Within r²SCAN+rVV10, Ga1 In1 Se3 [#8] is found to have a bulk modulus of 33 GPa.